Calculated properties

[PBEsol] AlSn3Cu2 (space group Fmm2), -3.6% uniaxial strain along [010], other dimensions held: lowest optical phonon at the zone centre (negative if imaginary) = 81.31 cm⁻¹
[HISS] La7In (space group Fm-3m), uniaxially strained by +4.5% along [110], zero transverse strain: lowest optical phonon at the zone centre (negative if imaginary) = -41.58 cm⁻¹
[HSE06] Y2SeS (space group R3m): lowest optical phonon at the zone centre (negative if imaginary) = 139.7 cm⁻¹
[HSE06] K3ZnF6 (space group P-1): lowest optical phonon at the zone centre (negative if imaginary) = 42.13 cm⁻¹
[HSE06] ZrNbV2Ge2 (space group P4mm): lowest optical phonon at the zone centre (negative if imaginary) = 107.4 cm⁻¹
[PBEsol] LiCaZnF6 (space group P312): lowest optical phonon at the zone centre (negative if imaginary) = 113.7 cm⁻¹
[r2SCAN+rVV10] SnSTe (space group C2/m), +1.6% equibiaxial strain in (100): lowest optical phonon at the zone centre (negative if imaginary) = 60.33 cm⁻¹
[r2SCAN] La2SeO5 (space group Aem2), at 2 GPa: lowest optical phonon at the zone centre (negative if imaginary) = -29.83 cm⁻¹, mean electronic relative permittivity = 3.785, long-wavelength refractive index (mean over directions) = 1.945
[r2SCAN] Ga2S2Te (space group I41md), -0.75% biaxial strain in the (110) plane: lowest optical phonon at the zone centre (negative if imaginary) = 53.36 cm⁻¹, mean electronic relative permittivity = 5.894, long-wavelength refractive index (mean over directions) = 2.428
[r2SCAN] TiNb5 (space group Cmmm), P = 5 GPa: lowest optical phonon at the zone centre (negative if imaginary) = 96.25 cm⁻¹
[PBEsol] Mg3Zn2S3Se2 (space group R3m): lowest optical phonon at the zone centre (negative if imaginary) = 32.19 cm⁻¹, mean electronic relative permittivity = 5.271, long-wavelength refractive index (mean over directions) = 2.296, birefringence (extraordinary less ordinary index) = -0.081
[PBEsol] PbCdSn2Sb4 (space group I-4), +0.8% equibiaxial strain in (001): lowest optical phonon at the zone centre (negative if imaginary) = 17.64 cm⁻¹
[HSEsol] NiSnF6 (space group R-3), P = 2.5 GPa: lowest optical phonon at the zone centre (negative if imaginary) = 149.3 cm⁻¹
[HSE06] L10 TiAl, ε_[001] = -3%, uniaxial: lowest optical phonon at the zone centre (negative if imaginary) = 290.8 cm⁻¹
[PET-OMat-S (machine-learned potential)] K2PbSnBi2 (space group P3m1): lowest optical phonon at the zone centre (negative if imaginary) = 23.36 cm⁻¹
[PBEsol] Cs2AgAlCl6 (space group Fm-3m), on the lattice of Cs2KAlCl6: lowest optical phonon at the zone centre (negative if imaginary) = -29.74 cm⁻¹, mean electronic relative permittivity = 3.283, long-wavelength refractive index (mean over directions) = 1.812, birefringence (extraordinary less ordinary index) = 0.000
[PET-OMAD-S (machine-learned potential)] CaAl2Sb2 (space group R-3m): lowest optical phonon at the zone centre (negative if imaginary) = 69.25 cm⁻¹
[HSE06] ScVO4 (space group Cmcm): lowest optical phonon at the zone centre (negative if imaginary) = 144.0 cm⁻¹
[r2SCAN] MgCdZn2Se4 (space group R3m): lowest optical phonon at the zone centre (negative if imaginary) = 33.07 cm⁻¹, mean electronic relative permittivity = 5.846, long-wavelength refractive index (mean over directions) = 2.418
[MACE-MPA-0 (machine-learned potential)] ScZrTi2Bi2 (space group I4mm): lowest optical phonon at the zone centre (negative if imaginary) = 67.04 cm⁻¹
[PBEsol] Nb4ZnSiC2 (space group P-6m2): lowest optical phonon at the zone centre (negative if imaginary) = 88.03 cm⁻¹, resistivity from phonons at 300 K (in the basal plane) = 60.62 μΩ cm, resistivity from phonons at 300 K (along c) = 99.53 μΩ cm, electron-phonon coupling constant λ = 0.536, electrons' mean free path at 300 K = 3.564 nm
[PET-OMat-S (machine-learned potential)] NaPbSeCl (space group R3m): lowest optical phonon at the zone centre (negative if imaginary) = 68.70 cm⁻¹, mean lattice thermal conductivity at 300 K = 0.824 W/(m K), lattice thermal conductivity across the c axis at 300 K = 0.940 W/(m K), lattice thermal conductivity along the c axis at 300 K = 0.592 W/(m K), mean lattice thermal conductivity at 300 K with a single isotope of each element = 0.825 W/(m K)
[PBEsol] Cs2PbBr4 (space group C2/m), +2% equibiaxial strain in (010): lowest optical phonon at the zone centre (negative if imaginary) = 36.21 cm⁻¹, mean electronic relative permittivity = 3.678, long-wavelength refractive index (mean over directions) = 1.918
[r2SCAN] Mn3Pt2 (space group P4/mmm), ε_[100] = -1%, uniaxial (remark: not the ground state; doubtful): lowest optical phonon at the zone centre (negative if imaginary) = 51.08 cm⁻¹